Calculated properties

cubic TbPo (Fm$\bar{3}$m), (110)-oriented surface, film thickness 9.0 Å by DFT-HSE06 -> computed band gap 0.00 eV
monoclinic CoNi$_{5}$ (P2/m), (001)-oriented surface, film thickness 12.0 Å by DFT-r2SCAN -> computed band gap 0.00 eV
KNO2 (P21/c), (001) surface, 10.1 Å film by DFT-HSE06 -> computed band gap 4.46 eV
monoclinic Ag$_{2}$Zn$_{8}$Ga (C2/m), (100)-oriented surface, film thickness 20.1 Å by r2SCAN+D3(BJ)-ATM -> computed band gap 0.00 eV